{"formula": "La4N3F", "sg": "Pm-3m", "xc": "DFT-r2SCAN", "volume [Å³/atom]": 18.2}
{"formula": "Zr4In2N", "sg": "I4_1/amd", "xc": "DFT-PBEsol", "volume [Å³/atom]": 19.0}